Computed values

ordered Hf0.5Zr0.5O2 (space group Pc, monoclinic), Ge_Hf, M_tot = 0 μ_B at q = 0, M_tot = 1 μ_B at q = -1 | HISS (remark: one charge is never the lowest (negative U); one vibration describes it poorly; such values missed their lab check) | mean number of phonons emitted (Huang–Rhys factor) on relaxing in charge state 0 from the charge -1 geometry: 47 | effective phonon energy ħΩ in charge state 0, along the 0/-1 configuration coordinate: 42 meV | effective phonon energy ħΩ in charge state -1, along the 0/-1 configuration coordinate: 29 meV
amorphous AlOF, ligand transfer F* + AlH(CH3)2 → H* + AlF(CH3)2, which hands H to a top Al atom (originally bonded to 4 F and 2 O), 1.39 nm² cell | r2SCAN+rVV10 (remark: one site of one small amorphous model; the saddle may be that of another motion; the starting site has a lower form) | interatomic H-Al distance in the activated complex (bond made by the reaction): 2.72 Å | interatomic Al-F distance in the activated complex (bond made by the reaction): 2.87 Å | interatomic Al-H distance in the activated complex (bond cleaved by the reaction): 1.59 Å | interatomic F-Al distance in the activated complex (bond cleaved by the reaction): 1.97 Å | lower bound on the imaginary frequency of the transition state: 104 cm^-1
wurtzite ZnO, clean (10-10) surface, ordered monolayer of the carboxylic acid C9H18O2 (R-COOH → RCOO* + H*, R = octyl, H* on a surface anion), surface density 2.98 molecules per nm², 1 in each cell | r2SCAN+rVV10 on rev-vdW-DF2 geometries (remark: not checked against measurements) | energy of reaction per attached molecule starting from the unfunctionalised substrate and the gas (negative if downhill): -3.10 eV
SnS2 (space group P-3m1, trigonal), 1T polytype, pulled in tension in the [2-1-10] direction, other stresses relaxed | optB88-vdW | tensile stress (true) at 15% extension: 8.75 GPa
Ca-Hf co-doped wurtzite AlN with 16.7% Ca and 16.7% Hf on the cation sites, (0001)-oriented film at -3% epitaxial strain, biaxial, one Al32Ca8Hf8N48 special quasirandom structure, uniform switching through the hexagonal layered (h-BN-type) phase | r2SCAN+rVV10 | average volume per cation in the transition-state structure: 23.74 Å3 | transition-state c/a ratio: 1.675 | computed bandgap (at the transition state): 1.84 eV
interfacial diffusion of O at the Rh(111)/TaN(0001) coincidence interface with N-terminated WC-type TaN, 16:13 lattice match, 13.9° rotation, strains of 1.5% and 1.5% in TaN | RPBE (remark: the same calculation in r2SCAN missed its lab check; an idealized interface) | total activation energy for diffusion along [-101]: 2.25 eV | total activation energy for diffusion along [1-21]: 2.25 eV | activation energy difference relative to bulk diffusion, along the easiest direction: 0.92 eV | activation energy in the easiest direction minus the bulk value, plus the segregation energy: -0.59 eV
interfacial diffusion of H at the Cu(111)/TaN(0001) coincidence interface with N-terminated WC-type TaN, 4:3 lattice match, 30° rotation, strains of -0.6% and -0.6% in TaN | DFT (PBEsol) (remark: the same calculation in r2SCAN missed its lab check; an idealized interface) | energy penalty for substitutional occupancy by H relative to its most stable state there: 0.00 eV | interstitial H energy relative to the most stable H site there: 0.42 eV
Si(110) covered with hydrogen except at the reacting site, band of the bend of GeH bonded to three Si (2 modes per cell) at the reacting site before the step Cl* + H* → HCl(g) (at two bonded surface atoms (Si-Cl and Ge-H)), lateral cell size 1.3 nm² | rev-vdW-DF2 (remark: not checked against measurements) | I_IR per cell (E ⊥ surface): 1.2 km/mol
Pca2₁ Hf0.75Zr0.25O2 with 3.12% Si on the cation sites, zero pressure, one Hf23Zr8SiO64 SQS | DFT-LDA (remark: not checked against measurements) | direction-averaged optical permittivity: 5.20
A-type La2O3, Ge_La, M_tot = 0 μ_B at q = +1, M_tot = 1 μ_B at q = 0 | HISS (remark: one charge is never the lowest (negative U)) | total mass-weighted distortion ΔQ (+1/0): 3.84 amu^½ Å | maximum atomic displacement between charge states +1 and 0: 0.25 Å
the aqueous cleavage of the Zn-O bond of Zn(OH)(H2O)2-OZn(OH)(H2O)2 (a cluster model of an oxide of In, Ga, Zn or Sn, such as IGZO or ITO) by H2PO4⁻, 3 further explicit waters, etchant at 1 mol/L, a path on which the metal first binds the new group | ωB97M-V/SMD//B3LYP-D4 (remark: this method missed its lab check; includes the metal's uptake of water; the metal may hold too few waters; forms with a further bridge, which can be much lower, were left out) | ΔG_TS1 relative to the sum of the isolated reactants (Zn–O bond making, T = 25 °C): -20.8 kJ mol⁻¹ | ΔG(separated reactants → Int2) at 25 °C, with the bond still intact and a new ligand other than water on the metal: -28.4 kJ mol⁻¹ | free energy of the third transition state (Zn-O bond breaking) with respect to the isolated reactants at 25 °C: -21.4 kJ mol⁻¹ | Gibbs free energy of the product complex relative to the separated reactants at 25 °C: -36.7 kJ mol⁻¹
RuCl2(CO)3 adsorbed on Ru(0001) precovered with 3.9 C2H5 per nm², 1.02 nm² cell | rev-vdW-DF2 (remark: this method missed its lab check on clean surfaces; an adsorbed state may be short-lived; it may split as it lands) | coverage-induced change in adsorption energy from the clean surface (positive if weaker): 0.56 eV
m-HfO2(-111) fluorinated to 18.3 F atoms/nm², one impact of a neutral 50 eV Ar atom, incident along the normal, on a line that passes 1.88 Å from F 1.8 Å above the top and 1.18 Å from F 1.2 Å above the top, slab at 0 K | PBEsol on r2SCAN geometries (remark: not checked against measurements; one trajectory, not a mean) | net energy change of the relaxed slab plus any departed species at rest, relative to the pristine slab and the free projectile: 6.74 eV
bare GaN(10-10), band of the symmetric Ga-N stretch of N bonded to three Ga and Hf (mixed with the skeletal bend at Ga bonded to four N; 2 modes per cell) at the reacting site after the step Hf(NMe2)4 → Hf(NMe2)3* + NMe2*, 1.0 nm² cell | r2SCAN+rVV10 (remark: the product may have lower forms) | intensity-weighted average harmonic wavenumber: 445 cm^-1 | harmonic wavenumber after deuteration (H → D): 410 cm^-1
S-decorated O vacancy near the interface of amorphous Al2O3 on amorphous InGaZnO4, 0.7 Å into the a-InGaZnO4 from interface 2 | r2SCAN meta-GGA (remark: one site in one model; a lower structure may be missing; the passivant doesn't stay bonded at the defect; includes a wider rearrangement of the stack; an unsure charge correction; its depth differs with its charge; not checked against measurements) | passivation energy referenced to crystalline orthorhombic S8, negative when exothermic, with E_F at mid-gap of amorphous InGaZnO4: -2.81 eV | passivation reaction energy using H2S as the source and giving off H2 (negative for exothermic), with E_F at mid-gap of amorphous InGaZnO4: -2.53 eV
Te on Si's site near the interface of pseudomorphic Si0.75Ge0.25 on Si(001), 2.1 Å deep in Si0.75Ge0.25, measured from interface 1, 4-fold coordinated by Si | HSE06 hybrid DFT (remark: one site in one model; this method missed its lab check) | Fermi-contact term A_iso for Si-29, atom of highest spin density, q = +1: -30.7 MHz
Rh (space group Fm-3m, cubic), kink in a ledge lying along [011] on the (100) surface plane, from the unreconstructed (11 -2 1) vicinal surface, kink spacing 8.0 Å, terrace width 9.8 Å | DFT (PBEsol) (remark: the same calculation in r2SCAN+rVV10 missed its lab check; not converged with the slab's thickness or the k-mesh) | formation energy per kink: 228 meV | estimated mean separation of thermally excited kinks (25 °C, independent-kink approximation): 950 nm | estimated mean separation of thermally excited kinks (200 °C, independent-kink approximation): 36 nm | estimated mean separation of thermally excited kinks (400 °C, independent-kink approximation): 7.0 nm
N diffusion along the coincidence interface of Ru(0001) with TiN(001), 16:11 lattice match, 4.3° rotation, strains of 3.1% and -0.2% in TiN | DFT (PBEsol) (remark: the same calculation in r2SCAN missed its lab check; an idealized interface) | E_m(N_i) along [2-1-10]: 1.37 eV | E_m(N_i) along [01-10]: 1.37 eV
InGaZnO4, oxygen recoil atom, layered structure with Ga/Zn ordering, lattice parameters b < a < c, bonded to 2 Ga and 2 Zn, 182-atom cell, 0 K, knock-on direction [-0.03 -1 -0.16], 44° away from the nearest bond direction, path passing 0.7 Å from the Ga atom 3.9 Å ahead | r2SCAN molecular dynamics | maximum PKA displacement at a recoil energy of 11.9 eV: 2.15 Å | maximum PKA displacement at a recoil energy of 14.3 eV: 2.62 Å
Ti2AlN (space group P63/mmc, hexagonal), V_Ti–O complex, O coordination: 3 Al + 1 Ti, incl. E_f of the Ti vacancy, μ_O from O2(g), μ_Ti from elemental Ti | PBEsol on rescaled r2SCAN geometries (remark: not checked against measurements) | heat of solution without zero-point correction: 0.07 eV | zero-point-corrected dissolution energy (zero-point term from r²SCAN): 0.11 eV
cubic Y2O3, V_Y, 6-coordinate Y site, mean Y–O bond length 2.28 Å, spin-only moments 2 μB (charge +1) and 1 μB (charge 0) | HSE06 hybrid DFT (remark: such energies were too low in their lab check) | E_em^vert (e⁻ capture, initial q = +1): 3.44 eV | vertical photoionization energy for electron emission from charge state 0: 5.65 eV
Ar at the [-111] Σ13 (431) symmetric tilt grain boundary in bcc Mo, areal solute density 1/1.01 nm⁻² | r2SCAN meta-GGA (remark: not checked against measurements) | E_seg^FS (substitutional site in bulk Mo → as-cleaved surface site, negative = bound): -7.19 eV
rs-Zn0.67Mg0.33O with 4.17% Al and 2.08% charge-compensating vacancies on the cation sites, zero pressure, one Zn29Mg16Al2O48 SQS | HSE06 on r2SCAN+rVV10 geometries (remark: the same calculation in r2SCAN+rVV10 missed its lab check) | relative energy with respect to the wurtzite phase: 84.3 meV per formula unit
bulk diffusion of Y in fcc Ir | DFT (PBEsol) (remark: the same calculation in r2SCAN missed its lab check) | energy penalty for substitutional occupancy by Y relative to its most stable state there: 0.00 eV | relative energy of the substitutional Y–vacancy pair on Ir sites, referenced to the most stable Y state there: 1.44 eV